First-principles data

| Formula | Symmetry | Functional | Remark | Total-energy difference E − E(ordered I-4) [meV/atom] |
|---|---|---|---|---|
| triclinic CdHgZn2S4 | P1 | DFT (LDA) | doubtful: it includes the strain energy of another functional's geometry | 12.64 |
| orthorhombic BeAg2GeSe4 | Fmm2 | DFT-r2SCAN | - | 57.16 |
| Ag2ZnAlTe4 | Fmm2 | OFR2 | doubtful: it includes the strain energy of another functional's geometry | -1.884 |
| AgCuZnSnTe4 | Aem2 | DFT-PBEsol | - | 18.68 |
| Cd4SeSPo2 | Fmm2 | DFT-r2SCAN | - | 20.80 |
| NaLiInGaS4 | C2 | DFT-r2SCAN | doubtful: it includes the strain energy of another functional's geometry | 42.23 |
| orthorhombic Ag2SbGaSe4 | Fmm2 | DFT-HSE06 | doubtful: it includes the strain energy of another functional's geometry | -10.01 |
| orthorhombic CuAgAl2Te4 | Ama2 | DFT-HSE06 | doubtful: it includes the strain energy of another functional's geometry | 68.67 |
| Li2ZnGeS4 | Ama2 | DFT-HSE06 | doubtful: it includes the strain energy of another functional's geometry | 15.62 |
| MgBeSnPbP4 | Ama2 | DFT-HSE06 | doubtful: it includes the strain energy of another functional's geometry | 35.82 |
| orthorhombic Hg2SnSiAs4 | Fmm2 | DFT-r2SCAN | doubtful: it includes the strain energy of another functional's geometry | 42.57 |
| orthorhombic Ag2CuAsS4 | Fmm2 | MACE-MPA-0 (machine-learned potential) | - | 27.27 |
| orthorhombic copper cadmium tin selenide (Cu2CdSnSe4) | Fmm2 | DFT (LDA) | doubtful: it includes the strain energy of another functional's geometry | -1.865 |
| triclinic Hg2SiTe4 | P1 | M06-SX | doubtful: it includes the strain energy of another functional's geometry | 36.26 |
| orthorhombic HgZnSn2Sb4 | Aem2 | vdW-DF-cx | doubtful: it includes the strain energy of another functional's geometry | 15.74 |
| triclinic ordered Si0.5Ge0.5S2 | P1 | CAM-B3LYP | doubtful: it includes the strain energy of another functional's geometry | 2.093 |